Simulation summary

NaLi5TePo2 in Imm2 / DFT-HSE06 (remark: doubtful: it includes the strain energy of another functional's geometry) / Na6TePo2–Li6TePo2 mixing energy (Immm endmembers as reference) 20.36 meV per atom